Computed values

[r2SCAN] amorphous indium gallium oxide with an atomic In:Ga ratio of 2:1, O atom (bonded to 2 In and 1 Ga; 3.05 Å from the defect) at interstitial H (charge -1; as H on metal; nearest metals In at 1.9 Å, In at 1.9 Å, Ga at 2.3 Å, In at 3.2 Å and Ga at 3.3 Å) (remark: such values missed their lab check; a learned potential made the glass; usually not the lowest form at this charge): C_Q (e²qQ/h) of ¹⁷O = 4.10 MHz, η_Q = 0.47
[rev-vdW-DF2 on r²SCAN+rVV10 geometries] amorphous Hf2Si2O5N2, reaction Si-O + HCl → Si-Cl + H-O of one molecule with one Si-O bond, at one 1.6 Å bond picked for a low transition state and for a low product, with the attacked Si bonded to 3 O and 1 N, and the leaving O to 1 Si and 1 Hf at an angle of 137° to the bond (remark: barely checked against measurements; a learned potential made the glass; probably about 0.2 eV too low, to judge by coupled cluster on molecules; the search is unsure in glasses with a metal; the attacked bond doesn't fully break; a higher saddle may lie on the way): TS energy (relative to the isolated molecule and bare glass) = 0.64 eV
[r²SCAN on HSE06 geometries] 4H-SiC [P6_3mc], boron–germanium defect pair (BC–GeSi), 4H polytype, charge +1, spin 1, on the hexagonal site of Si and the quasi-cubic site of C, about C1 symmetry, nucleus: C with 4 Si at 1.88 to 1.90 Å, 3.04 Å from the atom with the most spin (remark: the ground state is unsure; in a test radical the isotropic part was over 25% off the all-electron value): ¹³C isotropic hyperfine parameter a_iso = 8.12 MHz, axial component b of the carbon-13 hyperfine tensor (A∥ = a + 2b) = 3.55 MHz
[ωB97M-V/SMD//B3LYP-D4 with no outer waters] aqueous conversion of [Hf(OH)4(H2O)2] and C6H9N3O2 into [Hf(C6H8N3O2)(OH)3(H2O)] with elimination of 2 H2O, ligand, in any protonation state: L-histidinate (remark: not checked against measurements, and ωB97M-V/SMD's mean absolute error on binding constants is 9.3 log units): common logarithm of the reaction equilibrium constant at 25 °C = 7.7, ΔG°_rxn(25 °C) = -44.0 kJ mol⁻¹